Task: estimate the DFT-LDA result for a 2D sheet of α-AgF₂ (1-layer).
Answer: D(E) averaged from about 0.2 eV below to about 0.2 eV above EF 0.815 states/eV per atom

Q: What does r2SCAN meta-GGA give for a substitutional titanium impurity at the gallium site (TiGa) in ordered In₀.₂₅Ga₀.₂₅Al₀.₅N (space group P4̄2m, No. 111) (on 1 of 4 sublattice sites)?
A: The energy of substitution is -0.91 eV.

Q: What does vdW-DF-cx give for TiZrHfSe₆ (space group P312, No. 149) (remark: doubtful: it includes the strain energy of another functional's geometry)?
A: The E_form is -1.33 eV atom⁻¹.

Q: What does r2SCAN+rVV10 give for Mg2Mn2N (space group Cmmm)?
A: The D(E) averaged from about 0.4 eV below to about 0.4 eV above EF is 0.446 states/eV per atom and the largest on-site spin moment is 4.087 Bohr magnetons.

Q: What does PW91 give for a neutral selenium antisite on the lead site (SePb) (next to 5 S and 1 Se) in Pb₃S₂Se (space group P1̄, No. 2) (36-atom simulation cell) (remark: doubtful: the moment doesn't fit the electron count, so bands are partly filled on this k-mesh)?
A: The net μ_spin per cell is 0.689 Bohr magnetons and the largest on-site spin moment is 0.205 Bohr magnetons.

Task: estimate the DFT (PBEsol) result for a neutral Hf vacancy (next to 3 C and 3 N) in CrHf2CN2 (space group P3m1) (24-atom cell).
Answer: avg. 1NN radial relaxation around the defect (+ outward, − inward) 0.029 Å and largest displacement of a host atom 0.276 Å

Task: estimate the DFT (PBEsol) result for Mn substituting for Ti (site 1 of 3) in Ti3NbCN3 (space group R3m) (1 in 12) (remark: doubtful).
Answer: net μ_spin per cell 3.541 Bohr magnetons and largest on-site spin moment 3.103 Bohr magnetons

Q: What does RPBE give for the (001) surface plane of NiSi (space group Pmmn, No. 59) (slab thickness = 18.7 Å)?
A: The D(E) averaged from about 0.2 eV below to about 0.2 eV above EF is 0.391 states/eV per atom.

Task: estimate the SevenNet-l3i5+D3(BJ) (machine-learned potential) result for the (11-20) surface of ScAlO3 (space group R3m) (11.2 Å film).
Answer: surface energy γ 1.64 J/m2

Q: What does DFT (PBEsol) give for Mo₃NaSe₃ (space group P6₃/m, No. 176)?
A: The computed E_LUMO − E_HOMO is 0.000 eV.

Q: What does SevenNet-l3i5 (machine-learned potential) give for the (112̄0) surface plane of RuCo (space group R3̄m, No. 166) (slab thickness = 6.4 Å)?
A: The surface energy γ is 2.78 J/m2.

Q: What does DFT-LDA give for ordered Ga₀.₅Al₀.₃₇₅In₀.₁₂₅Sb (space group R3m, No. 160) (remark: doubtful: the gap is so narrow that the bands may be crossed or inverted)?
A: The computed energy gap is 0.11 eV.